Computed values

Task: estimate the DFT (r2SCAN) result for Cu₃AsSe₄ (P-43m, #215).
Answer: theoretical bandgap 0.00 eV
As measured, Cu3AsSe4 (I-42m) has a band gap of 0.88 eV (298 K).

Q: What does revPBE0 give for Ca₂GeS₄ (P2₁/m, #11) (+2.4% uniaxial deformation along [001])?
A: The theoretical bandgap is 4.09 eV.

Q: What does HISS give for V₇Pd₉ (I4/mmm, #139) (lattice fixed to that of Mn₇Pd₉)?
A: The theoretical bandgap is 0.00 eV.

Q: What does DFT-PBEsol give for Nb₂GaC MAX phase?
A: The theoretical bandgap is 0.00 eV.

Task: estimate the HSE12 result for Zr₂AuGa₃ (R-3m, #166).
Answer: theoretical bandgap 0.00 eV

Q: What does DFT (r2SCAN) give for Mn₂IrRh₂PtAl₂ (P-4m2, #115) (P-4m2 ordered phase, 100% dissimilar pairs)?
A: The theoretical bandgap is 0.00 eV.

Task: estimate the HSEsol result for Co₂PdSe₄ (P-1, #2) (chemically ordered, C2/m).
Answer: theoretical bandgap 0.00 eV

Task: estimate the DFT (r2SCAN) result for Ga₆AlAs₆Sb (R3m, #160) ((11-20)-plane biaxial strain: +1.5%).
Answer: theoretical bandgap 0.00 eV

Task: estimate the optB88-vdW result for AuNi2InSn4 (P-3m1) (+1% biaxial strain in the (11-20) plane, other dimensions held).
Answer: theoretical bandgap 0.00 eV

Task: estimate the DFT (LDA) result for BiTaS₄ (P2/m, #10).
Answer: theoretical bandgap 0.00 eV

Q: What does vdW-DF-cx give for WSn₃S₄Se₄ (Pm, #6)?
A: The theoretical bandgap is 0.00 eV.

Q: What does hybrid DFT (HSE06) give for ordered Zr₀.₅Ti₁.₅CoNiGe₂ (Pm, #6) (external pressure of 3 GPa)?
A: The theoretical bandgap is 0.00 eV.